Computed values

According to r2SCAN+rVV10, La4BiPdSe3 in R3m has a mean ε2 of the transitions between bands from 800 to 2500 nm of 9.1, a mean absorption of a small sphere in water from 700 to 1350 nm of 18.4 μm² per μm³ and a mean absorption of a small sphere in water from 400 to 700 nm of 13.5 μm² per μm³.